r²SCAN run on glassy InGaZnO4, Zn atom (bonded to 3 O; to 4 O without the defect; 1.66 Å from the defect) at an O vacancy (charge 0; the missing O was bonded to 1 Ga and 3 Zn; nearest metals Zn at 1.7 Å, Zn at 1.8 Å, Ga at 1.8 Å, Zn at 2.6 Å and In at 3.4 Å) (remark: such values missed their lab check; a learned potential made the glass) finished: ⁶⁷Zn C_Q = 16.4 MHz, asymmetry η_Q of the quadrupole coupling tensor = 0.38